Zr4Pd3CuPb4 (P-43m), neutral Zr vacancy; r²SCAN; change in net spin moment caused by a single vacancy: 0.00 Bohr magnetons